Ta3AlC2 MAX phase, W replacing Ta (6-fold site), 5.56% W
functional: DFT-PBEsol
mean density of states in a window of roughly ±0.4 eV centred on EF: 0.225 states/eV per atom

TaW2Mo [Cmm2], (010) surface, 4.5 Å film
functional: EAM (force field)
E_surf: 2.32 J m-2

rhombohedral LiFe6Ge4 [R-3m, rhombohedral]
functional: DFT-PBEsol
remark: not the ground state
mean density of states in a window of roughly ±0.4 eV centred on EF: 0.753 states/eV per atom
spin polarization near EF: -51.95 %
largest local magnetic moment (spin contribution): 1.588 μ_B

ZnSe [I-4m2], P substituting for Se, under -1% of biaxial strain in the (001) plane, 1 in 16
functional: PBE+D3
remark: doubtful: it includes the strain energy of another functional's geometry
ΔE_sub: 1.76 eV

trigonal Ga3AlIn2N6 [P31m, trigonal], (10-10) face, 4.9 Å film
functional: HSE06@PBE
computed minimum direct energy gap: 1.856 eV

tetragonal ordered Al0.5Ga0.5P [P-4m2, tetragonal]
functional: DFT-PBE
V/N: 20.9 Å³/atom

MoCr2Ge6 [C222], (001) surface, 6.7 Å film
functional: PBEsol0
remark: doubtful
computed Eg: 0.00 eV

monoclinic ordered Ta0.5Nb1.5PN [Pm, monoclinic]
functional: PET-OMat-S (machine-learned potential)
formation enthalpy: -0.89 eV/atom

tetragonal ordered CsCl0.2Br0.8 [I4/m, tetragonal], (100) face, 11.3 Å film
functional: DFT-PBE
remark: doubtful: it includes the strain energy of another functional's geometry
E_surf: 0.14 J m-2

cobalt disilicide, film with its surfaces parallel to the (110) planes, about 8 Å thick, with W for the outermost Si
functional: DFT-PBEsol
magnetic moment per atom: 0.20 μ_B/atom

monoclinic ZrSnTe4 [P2/m, monoclinic], two-dimensional crystal, 2 layers
functional: PBE+D3(BJ)
electron work function: 5.19 eV

chalcopyrite CuGaSe2 [I-42d]
functional: DFT-PBE
crystal density: 5.339 g/cm3
nearest-neighbor distance averaged over all atoms: 2.440 Å
lattice parameter a: 5.672 Å
length of lattice vector c: 11.26 Å
mean bond length at the Ga site for 4-fold coordination: 2.471 Å
experiment: density 5.56 g/cm³ (chalcopyrite), a = 5.61, c = 11 Å (chalcopyrite, 298 K)

Pt3Ag [Cmmm], neutral Pt vacancy (site 1 of 2), under +0.5% of biaxial strain in the (110) plane, 32-atom cell, Pt-rich
functional: DFT-PBEsol
ΔEf: 1.20 eV

cubic indium nitride, (110) face, 5.3 Å film
functional: DFT-HSE06
computed Eg: 1.40 eV
experiment: bulk InN (zincblende, F-43m): band gap 0.61 eV (direct)

Heusler Ru2TiSn, (110) face, 8.8 Å film
functional: DFT-r2SCAN
computed Eg: 0.00 eV

hexagonal AlInO3 [P63/mmc, hexagonal], (10-10) face, 11.3 Å film
functional: HSE06@PBE
ionization potential: 6.82 eV

rhombohedral BiSbSe2Te [R3m, rhombohedral], two-dimensional crystal, 1 layer
functional: DFT-PBEsol
hole conductivity effective mass (directional harmonic mean): 0.487 m_0

monoclinic ordered Sc0.6Ga0.4N [C2/m, monoclinic]
functional: DFT (LDA)
V/N: 10.3 Å³/atom

trigonal ordered SnSe0.5S1.5 [P-3m1, trigonal]
functional: r2SCAN+D3(BJ)
lattice parameter a: 7.398 Å
length of lattice vector c: 6.043 Å
crystal density: 4.783 g/cm3
nearest-neighbor distance averaged over all atoms: 2.597 Å
mean bond length at the Sn site for 6-fold coordination: 2.605 Å

monoclinic NbVO5 [Cm, monoclinic], (010) face, 7.4 Å film
functional: DFT (LDA)
remark: doubtful: it includes the strain energy of another functional's geometry
E_surf: 0.67 J m-2

rutile manganese(II) fluoride [P42/mnm, tetragonal]
functional: PBEsol+U
remark: not the ground state
computed Eg: 2.59 eV
experiment: band gap 9.0 eV (rutile)

rhombohedral BiSbSTe2 [R3m, rhombohedral], two-dimensional crystal, 1 layer
functional: PBE+D3(BJ)
cleavage energy Ecl: 0.47 J m-2

monoclinic ordered Hf0.5Ti0.5O2 [P21/m, monoclinic], (010) face, 7.7 Å film
functional: PET-MAD-S 1.6 (machine-learned potential)
E_surf: 0.66 J m-2

TiNiSi2, film with its surfaces parallel to the (001) planes, about 10 Å thick (on the ordered crystal's own axes)
functional: DFT-r2SCAN
electron work function: 3.56 eV

orthorhombic tantala [Pmmn, orthorhombic], (010) face, 13.1 Å film
functional: SevenNet-0 (machine-learned potential)
E_surf: 0.61 J m-2

monoclinic Be3ZnSTeSe2 [Cm, monoclinic], (010) face, 7.6 Å film
functional: DFT-PBE
ionization potential: 6.03 eV

wurtzite beryllium oxide, (10-10) face, 18.7 Å film
functional: DFT-r2SCAN
ionization potential: 7.43 eV

hexagonal ordered InGa0.5Al0.5O3 [P-6m2, hexagonal], neutral O monovacancy (next to 1 Al), 30-atom cell
functional: HSE06@PBE
computed largest Eg near the Fermi energy: 1.710 eV
computed highest occupied to lowest unoccupied eigenvalue gap: 1.019 eV

monoclinic ordered Cd0.75Hg0.25Te [Pm, monoclinic], neutral Hg on the Cd site (site 2 of 3), 32-atom cell, from the pure elements
functional: DFT-PBEsol
ΔEf: 0.49 eV

HfPtGe2 [Pmn21], (100) surface, 3.8 Å film
functional: DFT-PBE
electron affinity (EA): 4.12 eV

chalcopyrite CdGeAs2 [I-42d], (110) surface, 6.3 Å film
functional: DFT-PBEsol
ionization potential: 5.11 eV

cubic zirconium monogermanide [Fm-3m, cubic], (001) face, 21.6 Å film
functional: DFT (LDA)
remark: doubtful: it includes the strain energy of another functional's geometry
E_surf: 1.18 J m-2